Simulation summary

compound, symmetry, case, theory, remark, result
W₈AlC₃, "P422, No. 89", -, HSE06, -, density of states within about 0.4 eV of the Fermi energy 0.408 states/eV per atom; maximum phonon frequency at Γ (simulation cell) 691.6 cm⁻¹
SnPbCd2SeTe3, Pm, -, r²SCAN, -, volumetric mass density 6.103 g/cm^3; mean distance to the closest neighbouring atom 2.831 Å; lattice parameter along the a axis 7.689 Å; cell length b 4.437 Å; cell length c 8.458 Å; β (conventional cell) 107.3 °
iron mononitride, "I4/mmm, No. 139", -, r²SCAN, -, density of states within about 0.4 eV of the Fermi energy 0.750 states/eV per atom; largest local spin magnetic moment μ_spin 3.223 μ_B
Ga₃AlN₄, "I4̄2m, No. 121", "-4.5% uniaxial strain along [001], other dimensions held", r²SCAN, without LO-TO splitting, ω_max(Γ) 762 cm⁻¹
Sn₂Pb₄SiO₈, "I4̄m2, No. 119", -, PBEsol, -, theoretical E_g 1.54 eV
SnHfO₃, "R3m, No. 160", -, SevenNet-l3i5 (machine-learned potential), -, modulus of rigidity (Hill average) 50.21 GPa; Young's modulus (Voigt–Reuss–Hill average) 132.1 GPa; maximum phonon frequency at Γ (simulation cell) 738.1 cm⁻¹; VRH Poisson's ratio 0.315; aggregate compressional wave velocity V_P 4.893 km/s; transverse sound velocity v_t of the polycrystalline aggregate 2.541 km/s
Pb₆S₃Se₂Te, "C2/m, No. 12", -, PBEsol, -, Debye temperature from elastic wave velocities 211.0 K
WRh2, Immm, -, PBEsol, -, bulk modulus B_0 314 GPa
BaAs₂, "P2₁/m, No. 11", -, HSE06, without LO-TO splitting, ω_max(Γ) 258 cm⁻¹
ZrTiAg, "I4mm, No. 107", -1% uniaxial strain along [100], PBEsol, -, lowest zone-center optical phonon frequency (negative if imaginary) 124.3 cm⁻¹
HfZrSe₃Te, "P3m1, No. 156", "-2.25% uniaxial strain along [1-100], other dimensions held", HSE06+D3(BJ), -, "density of states within about 0.2 eV of the Fermi energy 0.137 states/eV per atom; E_strain 4.798 meV/atom; σ (uniaxial, tension positive) -2.800 GPa"
AgSb₃, "R3̄m, No. 166", -, r²SCAN, -, density of states within about 0.2 eV of the Fermi energy 0.497 states/eV per atom; average v_F 10.05 10⁵ m/s
RhSbO₄, "Cmmm, No. 65", -, PBEsol, -, V/N 11.1 Å^3/atom
zincblende SiGe, "F4̄3m, No. 216", -, r2SCANh, -, theoretical direct band gap 2.700 eV
Ni₂PdInSn₂, "Imma, No. 74", -, PBEsol, -, aggregate compressional wave velocity V_P 4.639 km/s; transverse sound velocity v_t of the polycrystalline aggregate 2.387 km/s; Debye temperature from elastic wave velocities 304.0 K
Mg₂Cd₃Se₅, "I4̄m2, No. 119", -, PBEsol+D3, -, V/N 26.9 Å^3/atom